dissociation of adsorbed BN into adsorbed B and N on Mo(110)
functional: harmonic transition-state theory on RPBE//rev-vdW-DF2
log10 k$_f$(200 °C) in s⁻¹: -0.3
log10 k$_f$(300 °C) in s⁻¹: 2.0
log10 k$_f$(400 °C) in s⁻¹: 3.7
log10(k$_{rev}$/s⁻¹) at 300 °C, per site at unit coverages: 5.0

the reaction CH2C(CH)O* + O* → CH2C(C)O* + OH* on Ru(10-11)
functional: harmonic transition-state theory on rev-vdW-DF2
remark: this method missed its lab check on barriers
log10 of the site-normalized forward rate constant in s⁻¹ at unit coverages, 200 °C: -0.3
log10 of the site-normalized forward rate constant in s⁻¹ at unit coverages, 300 °C: 2.0
log10 of the site-normalized forward rate constant in s⁻¹ at unit coverages, 400 °C: 3.7
log10(k$_{rev}$/s⁻¹) at 300 °C, per site at unit coverages: 2.5